Simulation summary

Compound  Space group  Method  Density [g/cm³]  Energy above competing phases [meV/atom]  Cohesive energy [eV/atom]  States at Fermi level [per eV per atom]
Mo₃C₂  Pnnm  r²SCAN  8.95  80  6.49  0.48